transition-state theory on optB88-vdW//r²SCAN+rVV10 predicts that the reaction O-H* + HfCl4 → O-HfCl3* + HCl at a full inhibitor layer of tris(dimethylamino)(methyl)silane (bound by SiMe(NMe2)3 + H* → SiC5H15N2* + C2H7N; 1.4 per nm²), less one molecule per cell, on amorphous SiO2 with 4.1 OH per nm² (1.45 nm² cell, gas at 10 Pa) (remark: not checked against measurements; one patch of a glass that a learned potential made; the slab has a lower form; with estimated vibrations) has an Arrhenius activation energy for reaction from the adsorbed state (250 °C) of 0.60 eV, a log10(k/s⁻¹) from the adsorbed state at 250 °C of 7.4, a log10 of the reverse rate constant in s⁻¹ at 250 °C of 9.3, an Arrhenius activation energy for product desorption into the gas phase at 250 °C of 0.43 eV, a log10 of the desorption rate constant of the gaseous product in s⁻¹ at 250 °C of 11.4 and a lg of the reactive collision probability at the surface at 250 °C of 0.0.